Calculated properties

HSE gives the (110) face of tetragonal MgZnS<sub>2</sub> (magnesium zinc sulfide) (I-42d) (5.9 Å film) a calculated electronic band gap of 3.91 eV.

r²SCAN gives V substituting for Cr in Sc2CrC2 (C2/m) (1 in 6) a substitution energy E<sub>sub</sub> of -0.55 eV.

SevenNet-0 (machine-learned potential) gives monoclinic Pt<sub>2</sub>Fe<sub>3</sub>Si<sub>2</sub> (platinum iron silicide) (C2/m) a Hill shear modulus of 40.70 GPa, an E<sub>VRH</sub> of 114.4 GPa, a highest Γ-point phonon frequency of the simulation cell of 319.4 cm⁻¹, an isotropic Poisson ratio (VRH) of 0.405, a longitudinal wave speed c<sub>L</sub> in a polycrystal of 4.745 km/s and a polycrystalline transverse sound velocity of 1.897 km/s.

r²SCAN predicts that monoclinic GaAl<sub>4</sub>As<sub>2</sub>Sb<sub>3</sub>(010) surface (Cm) (6.3 Å film) has a surface energy γ of 0.72 J/m2.

MACE-MPA-0 (machine-learned potential) gives the (100) face of orthorhombic Sc<sub>2</sub>S<sub>3</sub> (scandium sulfide) (Fddd) (3.7 Å film) a surface energy γ of 0.74 J/m2.

r²SCAN gives tetragonal Ga<sub>4</sub>Si<sub>2</sub>TeSe (I-4) an atomic volume of 24.4 A^3/atom.

r²SCAN gives the (100) face of monoclinic Ca<sub>2</sub>Pt<sub>2</sub>In intermetallic (C2/c) (19.3 Å film) a mean distance to the closest neighbouring atom of 2.777 angstrom, a height difference between the highest and lowest nuclei in the film of 17.74 angstrom and a smallest interatomic separation of 2.619 angstrom.

GGA-PBEsol predicts that antimony incorporated on the tellurium sublattice (next to 1 Ag and 3 Ga) in rhombohedral AgGaTe<sub>2</sub> (silver gallium telluride) (R3m) (1 in 14) has a density of states N(E) averaged over approximately E<sub>F</sub> ± 0.4 eV of 0.231 states/eV per atom.

PET-OMAD-S (machine-learned potential) predicts that Pt2Cu13 (P-1) has a Hill shear modulus of 49.18 GPa, an E<sub>VRH</sub> of 134.0 GPa, an isotropic Poisson ratio (VRH) of 0.362, a longitudinal wave speed c<sub>L</sub> in a polycrystal of 4.484 km/s, a polycrystalline transverse sound velocity of 2.085 km/s and a Debye temperature from elastic wave velocities of 306.2 K.

HSE predicts that orthorhombic CdHg<sub>2</sub>SSe<sub>2</sub>(100) surface (Cmc2<sub>1</sub>) (19.2 Å film) has a surface energy γ of 0.13 J/m2.

r²SCAN predicts that a neutral Ru vacancy in LaRu2Zn2C (P4/mmm) (24-atom cell) has a density of states N(E) averaged over approximately E<sub>F</sub> ± 0.4 eV of 0.462 states/eV per atom.

B3LYP gives trigonal Cd<sub>2</sub>Zn<sub>6</sub>S<sub>5</sub>Te<sub>3</sub> (P3m1) a calculated widest band gap in the vicinity of the Fermi level of 0.821 eV and a calculated HOMO-LUMO energy gap ΔE<sub>HL</sub> of 0.821 eV.

SCAN gives orthorhombic LaFe<sub>2</sub>PN (Cmcm) (remark: doubtful: it includes the strain energy of another functional's geometry) a formation energy from the elements of -0.76 eV/atom.

MACE-MPA-0 (machine-learned potential) predicts that a neutral selenium-on-tellurium antisite in trigonal Zn<sub>3</sub>Se<sub>2</sub>Te (P3m1) (24-atom cell, from the pure elements) has a formation energy of -0.52 eV.

GGA-PBEsol predicts that the (10-10) surface of Sc2Fe3Si (P63/mmc) (8.5 Å film) has a workfunction of 3.55 eV.

vdW-DF2 predicts that the (001) surface of Y2NiAl4Si2 (I4/mmm) (9.5 Å film) has a workfunction of 3.11 eV.

OFR2 predicts that the (10-10) face of hexagonal Zr<sub>6</sub>Ga<sub>2</sub>Al intermetallic (P-62m) (19.5 Å film) (remark: doubtful: it includes the strain energy of another functional's geometry) has a surface energy γ of 1.88 J/m2.

HSE gives gold incorporated on the palladium sublattice in tetragonal LaPdGa<sub>2</sub>Al<sub>4</sub> intermetallic (P4/mmm) (1 in 4) a density of states N(E) averaged over approximately E<sub>F</sub> ± 0.4 eV of 0.171 states/eV per atom.

r²SCAN predicts that the (100) surface of TlSe-type InGaSe2 (I4/mcm) (4.1 Å film) has a mean distance to the closest neighbouring atom of 2.574 angstrom, a height difference between the highest and lowest nuclei in the film of 2.578 angstrom and a smallest interatomic separation of 2.420 angstrom.

DFT-LDA gives a neutral cadmium vacancy in tetragonal Rb<sub>2</sub>MgCdF<sub>6</sub> (rubidium magnesium cadmium fluoride) (P4/mmm) (40-atom cell) (remark: doubtful: the moment doesn't fit the electron count, so bands are partly filled on this k-mesh) a M<sub>tot</sub> per cell of 1.593 μB and a largest local magnetic moment (spin contribution) of 0.199 μB.

DFT-LDA gives Fe substituting for Al (site 2 of 2) in Co4GaAl3 (Pmmm) (1 in 12) a density of states N(E) averaged over approximately E<sub>F</sub> ± 0.4 eV of 0.553 states/eV per atom, a spin polarization near E<sub>F</sub> of 3.66 %, a M<sub>tot</sub> per cell of 5.946 μB and a largest local magnetic moment (spin contribution) of 2.978 μB.

HSE12s gives bromine incorporated on the fluorine sublattice (2-fold site) in orthorhombic FeAg<sub>3</sub>F<sub>7</sub> (iron silver fluoride) (Cmmm) (14.3% Br) (remark: not the ground state) a M<sub>tot</sub> per cell of 4 μB and a largest local magnetic moment (spin contribution) of 4.243 μB.

HSE gives nitrogen incorporated on the sulfur sublattice (site 1 of 3) in a sheet of TaWS<sub>3</sub>Se (1 in 18) a density of states N(E) averaged over approximately E<sub>F</sub> ± 0.4 eV of 0.320 states/eV per atom.

rev-vdW-DF2 predicts that monoclinic Zr<sub>3</sub>MoC<sub>2</sub>N<sub>2</sub> (Cm) has a density of states N(E) averaged over approximately E<sub>F</sub> ± 0.2 eV of 0.411 states/eV per atom.